DFT results

C3NO3Ti8 [R-3m] by DFT-r2SCAN => cell volume per atom 10.5 Å³ per atom
As3GeKNa4 [Pnma] by r2SCAN+rVV10 => K0 27 GPa
yttrium uranium sulfide Y4US7 [Cm] by DFT-r2SCAN => distance between the nearest yttrium and sulfur atoms 2.68 angstrom, distance between the nearest uranium and sulfur atoms 2.74 angstrom
Ti2Nb2VB6 [Cmmm] by DFT-r2SCAN => ΔEf -0.88 eV per atom
YWN3 [R3c] by DFT-r2SCAN => electron density-of-states effective mass 4.4 mₑ, Nc at 300 K 2.3e+20 cm⁻³, energy separation to the next conduction band 0.23 eV, hole effective mass 1.5 mₑ, DOS effective mass m*_DOS (holes) 4.9 mₑ, Nv at 300 K 2.7e+20 cm⁻³
Y-Cu-Ag-Al compound Y2Cu3AgAl4 [P-4m2] by DFT-r2SCAN => shear modulus G 44.1 GPa, E 115 GPa, transverse contraction ratio 0.31, volumetric mass density 5.48 g/cm³, incompressibility K 98.3 GPa, universal elastic anisotropy index 0.32
YbBiO4 [P2/c] by DFT-r2SCAN => calculated energy gap 0.66 eV
cesium copper mercury bromide Cs2CuHgBr6 [I4/mmm] by r2SCAN+rVV10 => energy above the hull (EAH) 0.0 meV atom⁻¹, cohesive energy 2.69 eV per atom, volumetric mass density 5.16 g/cm³, ΔHf (incl. SOC) -1.154 eV per atom
PrRh2Sn4 [Pnma] by DFT-r2SCAN => praseodymium 5d occupation number per atom 2.5, centre of gravity of the occupied Pr 5d states with respect to the Fermi energy -2.85 eV, rhodium 4d occupation number per atom 8.5, centre of gravity of the occupied Rh 4d states with respect to the Fermi energy -2.72 eV, tin 5s occupation number per atom 1.4, centre of gravity of the occupied Sn 5s states with respect to the Fermi energy -7.80 eV
La3NSe3 [C2/m] by r2SCAN+rVV10 => cell volume per atom 27.2 Å³ per atom
Ba3Pt2O9 [R-3c] by DFT-HSE06 => calculated energy gap 0.00 eV
Rb4Pu3O10 [P21/c] by r2SCAN+U => avg. Bader vol. (Rb) 24.2 Å^3, avg. Bader vol. (Pu) 14.7 Å^3, avg. Bader vol. (O) 15.2 Å^3